Q: What does HSE06 hybrid DFT give for Al replacing Si neighboring a Si-on-C antisite defect in 4H-SiC (on the quasi-cubic site of C and the quasi-cubic site of Si, net spin 0 μB at charge +1 and 1 μB at charge 0)?
A: The transition level above valence band (+1/0) is 0.72 eV and the transition level below conduction band (+1/0) is 2.42 eV.

Task: estimate the r2SCAN meta-GGA result for Os on Ti's site in rutile TiO2 (space group P42/mnm) (net spin 2 μB at charge 0 and 1 μB at charge -1) (remark: depends on the cell's size; this method missed its lab check).
Answer: transition level above valence band (0/-1) 1.98 eV and transition level below conduction band (0/-1) 0.24 eV

Q: What does DD-r2SCAN give for Ti replacing Si in sinoite (Si2N2O) (N↑ − N↓ equivalent to 0 μB at q = 0 and 1 μB at q = -1)?
A: The transition level above valence band (0/-1) is 4.95 eV and the transition level below conduction band (0/-1) is 3.10 eV.

Task: estimate the r2SCAN meta-GGA result for S on N's site next to a vacancy of Al in wurtzite AlN (space group P63mc) (net spin 1 μB at charge -1 and 0 μB at charge -2) (remark: this method missed its lab check).
Answer: transition level above valence band (-1/-2) 1.96 eV and transition level below conduction band (-1/-2) 2.94 eV

Task: estimate the HSE06 hybrid DFT result for Si on As's site next to a vacancy of As in zinc-blende GaAs (space group F-43m) (in its lowest form at each charge) (remark: the pair may not be bound).
Answer: transition level above valence band (0/-2) 1.07 eV, pressure coefficient of the transition level's height above the valence band (0/-2) -54 meV/GPa and pressure coefficient of the transition level's depth below the conduction band (0/-2) 171 meV/GPa

Task: estimate the HSE06 hybrid DFT result for Si substitutional at the W site of freestanding single-layer 2H-WSe2 (remark: a charge is only barely stable; such values missed their lab check).
Answer: transition level above valence band (-1/-2) 1.97 eV, transition level below conduction band (-1/-2) 0.11 eV and transition level relative to the vacuum level (-1/-2) -3.51 eV

Task: estimate the PBEsol on r2SCAN geometries result for an extra Ge atom in organosilicate glass (SiCOH) with one methyl group to three Si (mean over cells' lowest sites) (remark: not checked against measurements; the glass is a bond-switching model).
Answer: transition level above valence band (+2/0) 1.82 eV

Task: estimate the HISS result for Mg replacing Zn neighboring a missing O atom in wurtzite ZnO (N↑ − N↓ equivalent to 1 μB at q = +1 and 0 μB at q = 0) (remark: one charge is never the lowest (negative U); the pair isn't bound at some charges; this method missed its lab check).
Answer: transition level above valence band (+1/0) 2.16 eV and transition level below conduction band (+1/0) 1.30 eV

Q: What does r2SCAN meta-GGA give for Cr replacing Mg in B1 MgO (N↑ − N↓ equivalent to 2 μB at q = +2 and 3 μB at q = +1) (remark: this method missed its lab check)?
A: The transition level above valence band (+2/+1) is 0.18 eV and the transition level below conduction band (+2/+1) is 5.51 eV.

Q: What does DD-RSH-CAM give for interstitial Ar in zinc-blende ZnS (remark: the carriers may be the host's own; a lower state may be missing; this method missed its lab check)?
A: The transition level above valence band (+2/0) is 1.49 eV and the transition level below conduction band (+2/0) is 2.61 eV.

Task: estimate the HSE06 hybrid DFT result for substitutional vanadium at the Sn site in free-standing monolayer 1T-SnS2 (remark: the defect holds the carrier little better than the perfect sheet does; such values missed their lab check).
Answer: transition level above valence band (+2/+1) -0.11 eV, transition level below conduction band (+2/+1) 2.63 eV and transition level relative to the vacuum level (+2/+1) -7.55 eV

Q: What does rev-vdW-DF2 give for freestanding monolayer 2H-MoS2 with OH2 at the S site (remark: the same atoms are lower as another defect; such values missed their lab check)?
A: The transition level above valence band (0/-1) is 2.08 eV, the transition level below conduction band (0/-1) is -0.35 eV and the transition level relative to the vacuum level (0/-1) is -4.08 eV.